Computed values

C6N4 [P-43m]
functional: rev-vdW-DF2
energy relative to the P21/c structure: -314.3 meV/atom

tetragonal BF2 [P42/mnm, tetragonal]
functional: r2SCAN+rVV10
energy relative to the P21/c structure: 1271 meV/atom